DFT results

| formula | symmetry | case | theory | result |
|---|---|---|---|---|
| monoclinic MoW$_7$ | C2/m | Ta replacing W (Ta$_\text{W}$) (site 3 of 4), 1-in-21 replacement | MACE-MPA-0 (machine-learned potential) | substitution energy E$_{sub}$ -0.57 eV |
| monoclinic Al$_4$AsP$_3$ | Pm | - | LDA | atomic volume 21.2 Å³/atom |